DFT results

Compound; Space group; System; Functional; Result
Sn3Cu2Au; P-3m1; -; PBEsol; density of states within about 0.4 eV of the Fermi energy 0.322 states/eV per atom
Ga2AgLa8; P-1; neutral V_Ga center, 33-atom cell; LDA; density of states within about 0.4 eV of the Fermi energy 1.121 states/eV per atom
Mn5Si3-type Y5Si3; -; -; r2SCAN; density of states within about 0.4 eV of the Fermi energy 0.562 states/eV per atom
FeTaSi; Pnma; -; r2SCAN; density of states within about 0.4 eV of the Fermi energy 0.638 states/eV per atom
Mn6ZrGe6; P6/mmm; Ga_Ge center (site 2 of 3), 16.7% Ga; LDA; "density of states within about 0.4 eV of the Fermi energy 0.788 states/eV per atom; electron spin polarization in an energy window around EF 26.03 %; M_tot per cell 10.18 Bohr magnetons; highest spin magnetic moment among all atomic sites 1.734 Bohr magnetons"
BiTiHf; Pnma; neutral V_Bi center, 24-atom cell; r²SCAN+SOC; density of states within about 0.4 eV of the Fermi energy 0.841 states/eV per atom
AlGaBa2; R3m; neutral Ga_Al center, 28-atom cell; optB88-vdW; density of states within about 0.4 eV of the Fermi energy 0.841 states/eV per atom
Ag5PdBa6; C2/m; neutral V_Ag center (next to 4 Ag, 8 Ba and 2 Pd), 36-atom cell; HSEsol; density of states within about 0.4 eV of the Fermi energy 0.701 states/eV per atom